{"compound": "Fe5GeB2", "space_group": "No. 140", "method": "r2SCAN+SOC", "magnetic anisotropy constant [MJ/m³]": -0.72, "magnetic anisotropy energy [meV per magnetic atom]": -0.073, "spin magnetisation [T]": 1.65}
{"compound": "Pb2ZrTiO6", "space_group": "No. 8", "method": "r²SCAN", "quadrupole coupling size (Ti) [MHz]": 30.5, "highest NQR line (Ti) [MHz]": 5.97}
{"compound": "VNiGa", "space_group": "I4mm", "method": "r²SCAN", "calculated band gap [eV]": 0.0}
{"compound": "LaNiC2", "space_group": "Cc", "method": "r²SCAN", "elastic constant (C44) [GPa]": 72.2, "elastic constant (C55) [GPa]": 71.1, "elastic constant (C66) [GPa]": 60.1, "elastic constant (C15) [GPa]": -0.5, "elastic constant (C25) [GPa]": 12.1, "elastic constant (C35) [GPa]": 7.1}
{"compound": "ZrRh3Ge2", "space_group": "No. 194", "method": "r²SCAN", "energy of formation [eV per atom]": -0.8}
{"compound": "TaIrZn", "space_group": "No. 63", "method": "r²SCAN", "colour CIELAB (L*)": 74, "colour CIELAB (a*)": 2, "colour CIELAB (b*)": 1, "colour CIELAB (C*)": 2}
{"compound": "Na2FeF6", "space_group": "I4/mmm", "method": "r2SCAN+U", "nearest neighbours (Fe–F) [Å]": 1.75, "nearest neighbours (Na–F) [Å]": 2.66}
{"compound": "LaNbRuGe2", "space_group": "No. 119", "method": "r²SCAN", "quadrupole coupling size (Nb) [MHz]": 20.0, "highest NQR line (Nb) [MHz]": 3.34, "field gradient Vzz (Ru) [×10²¹ V/m²]": 6.68, "field gradient's asymmetry (Ru)": 0.00, "quadrupole coupling size (Ru) [MHz]": 74.3, "highest NQR line (Ru) [MHz]": 22.3}